First-principles data

1. HfTi₃Si₈ [C222, No. 21], +2% equibiaxial strain in (001): r2SCAN meta-GGA DOS near EF (about ±0.4 eV) 0.331 states/eV per atom
2. Co₃NiSi₈ [C2/m, No. 12], +1% (001) biaxial strain, out-of-plane dimension fixed: DFT (PBEsol) DOS near EF (about ±0.4 eV) 0.274 states/eV per atom, E_strain 3.238 meV per atom, mean in-plane stress (negative in compression) 4.093 GPa
3. β-CoAl: DFT-LDA (remark: doubtful) DOS near EF (about ±0.4 eV) 0.476 states/eV per atom
4. Hf₂ZrNbO₈ [Amm2, No. 38], +1% (010) biaxial strain, out-of-plane dimension fixed: DFT (PBEsol) (remark: doubtful: the average over energy may be far from the value at the Fermi level itself, and can even change the other way) DOS near EF (about ±0.4 eV) 0.301 states/eV per atom